Simulation summary

Nb2MoCN2 (P-6m2, No. 187) by PBE => lowest zone-centre optic mode frequency (negative when imaginary) 155.3 1/cm